First-principles data

Task: estimate the DD-RSH-CAM result for BaAg2SiS3Se (Cm).
Answer: theoretical band gap 2.38 eV

Task: estimate the vdW-DF3-opt1 result for rock-salt zirconium nitride.
Answer: density of states within about 0.2 eV of the Fermi level 0.332 states/eV per atom and mean Fermi velocity 10.19 10⁵ m/s

Q: What does DFT-PBEsol give for In3AlBi4 (P-43m) (remark: without LO-TO splitting)?
A: The highest zone-center phonon frequency is 256 cm-1.

Task: estimate the DFT-HSE06 result for the potassium indium iodide KIn4I5 (I4/m, No. 87).
Answer: theoretical smallest direct gap 2.240 eV and hole mass (harmonic mean over directions) 0.469 m_e

Q: What does PET-OMat-S (machine-learned potential) give for Hf4RuAlC2 (P-6m2)?
A: The elastic constant C44 is 69.52 GPa, the Poisson's ratio (Hill average) is 0.268, the longitudinal speed of sound in a polycrystal is 4.842 km/s, the transverse speed of sound in a polycrystal is 2.724 km/s and the elastic Debye temperature is 358.1 K.

Q: What does mBEEF give for Ti2S (P63/mmc) (on the lattice of Hf2S)?
A: The density of states within about 0.2 eV of the Fermi level is 0.895 states/eV per atom.

Task: estimate the DFT-PBEsol result for Ba4H4IBr3 (I4mm, No. 107).
Answer: bulk modulus 32 GPa

Q: What does DFT-r2SCAN give for Co3Ga2Al (P4/mmm)?
A: The volume is 11.4 Å³/atom.

Q: What does DFT (LDA) give for the hafnium vanadium bromide HfVBr6 (P-31m, No. 162)?
A: The net magnetic moment is 0.00 μB/atom.

Q: What does DFT-PBEsol give for InAl3N3As (P3m1, No. 156)?
A: The theoretical band gap is 0.00 eV.

Q: What does BEEF-vdW give for the lanthanum aluminum silicide La2AlSi (Amm2, No. 38)?
A: The density of states within about 0.2 eV of the Fermi level is 0.960 states/eV per atom and the mean Fermi velocity is 2.436 10⁵ m/s.

Task: estimate the LDA+U+SOC result for CuNiGe3O8 (Cm) (remark: doubtful: it includes the strain energy of another functional's geometry).
Answer: energy of mixing from Ni2Ge3O8 and Cu2Ge3O8 in the C2/m structure 0.620 meV/atom